Simulation summary

Crystal, Space group, Theory, Lattice constant a [Å], Lattice constant c [Å]
Sc4Pd2CuIn, No. 166, r2SCAN, 4.735, 23.16